Computed values

| crystal | space group | case | method | remark | result | experimental value |
|---|---|---|---|---|---|---|
| L12 Pb₃La | Pm-3m | - | PBE+D3(BJ) | - | enthalpy of formation -0.5 eV atom⁻¹ | formation enthalpy -206 kJ/mol (AuCu3 type, 298 K, calorimetry) |
| B20 cobalt monosilicide | - | (001) surface, slab thickness = 6.6 Å | DFT (PBE) | - | WF 4.6 eV | CoSi (P213): work function 4.87 eV (polycrystal) |
| lead(II) iodide | Cmce | two-dimensional crystal, thickness of 4 layers | rev-vdW-DF2 | - | electron effective mass m* 0.25 m₀ | - |
| TlNiFeS₂ | I-4m2 | - | SevenNet-0 (machine-learned potential) | not the ground state | isotropic shear modulus μ (Hill approximation) 9.89 GPa; Young's modulus (Voigt–Reuss–Hill average) 27.23 GPa; C11 76.14 GPa; C12 27.76 GPa; C13 28.55 GPa; C33 35.25 GPa | - |